2H-tin(IV) sulfide (space group P-3m1), biaxial ε∥ = +1.5%, (0001) plane | PBE+D3(BJ) | hole effective mass (harmonic mean over directions) 0.442 m_e | isotropic shear modulus μ (Hill approximation) 22.43 GPa | aggregate Young's modulus Y (VRH) 54.92 GPa | C11 114.7 GPa | C12 28.98 GPa | C13 13.80 GPa
cubic double perovskite barium magnesium tungstate | PBEsol (remark: doubtful) | hole effective mass (harmonic mean over directions) 1.643 m_e
TiSiC₂ (space group P3m1), +1.5% [11-20] uniaxial strain | PBEsol | hole effective mass (harmonic mean over directions) 0.326 m_e | isotropic shear modulus μ (Hill approximation) 77.27 GPa | aggregate Young's modulus Y (VRH) 201.7 GPa | E_strain 1.841 meV per atom | tension-positive uniaxial stress 3.437 GPa
B2NP (space group P-4m2), -1% biaxial strain in the (001) plane | PBEsol | hole effective mass (harmonic mean over directions) 0.287 m_e | isotropic shear modulus μ (Hill approximation) 218.3 GPa | aggregate Young's modulus Y (VRH) 507.2 GPa | C11 553.5 GPa | C12 56.90 GPa